First-principles data

PBEsol run on B1 Nb1 O4 (F-43m, No. 216) (remark: doubtful) finished: mean electron mass = 2.59 electron masses
MS-PBEl run on Au2 Cr1 Pd1 (P4/mmm, No. 123), neutral Vac_Pd, 32-atom cell, from the pure elements (remark: doubtful: it includes the strain energy of another functional's geometry) finished: defect formation energy = 1.36 eV